DFT results

TiHf2Si2 in C2/m by DFT (PBEsol) => formation energy per atom -0.7 eV per atom